orthorhombic HfZr2CoCu2Al3 in No. 38
functional: DFT-r2SCAN
zz component of the Hf electric-field-gradient tensor in its principal axis system: -12.5 ×10²¹ V/m²
hafnium electric field gradient (EFG) asymmetry parameter: 0.15
Hf quadrupolar coupling magnitude: 1022 MHz
highest ν_NQR(Hf): 218 MHz
zz component of the Zr electric-field-gradient tensor in its principal axis system: -4.99 ×10²¹ V/m²
zirconium electric field gradient (EFG) asymmetry parameter: 0.43

Nb2Ir2InBi in I-42d
functional: DFT-r2SCAN
zz component of the Nb electric-field-gradient tensor in its principal axis system: -3.71 ×10²¹ V/m²
niobium electric field gradient (EFG) asymmetry parameter: 0.92
Nb quadrupolar coupling magnitude: 28.7 MHz
highest ν_NQR(Nb): 4.44 MHz
zz component of the In electric-field-gradient tensor in its principal axis system: -0.99 ×10²¹ V/m²
indium electric field gradient (EFG) asymmetry parameter: 0.00

orthorhombic YNi in No. 63
functional: DFT-r2SCAN
zz component of the Y electric-field-gradient tensor in its principal axis system: -2.27 ×10²¹ V/m²
yttrium electric field gradient (EFG) asymmetry parameter: 0.56
zz component of the Ni electric-field-gradient tensor in its principal axis system: 2.62 ×10²¹ V/m²
nickel electric field gradient (EFG) asymmetry parameter: 0.54
Ni quadrupolar coupling magnitude: 10.3 MHz
highest ν_NQR(Ni): 5.37 MHz

tetragonal Zn2TeS in No. 115
functional: DFT-r2SCAN
zz component of the S electric-field-gradient tensor in its principal axis system: -3.58 ×10²¹ V/m²
sulfur electric field gradient (EFG) asymmetry parameter: 0.00
S quadrupolar coupling magnitude: 6.01 MHz
highest ν_NQR(S): 3.00 MHz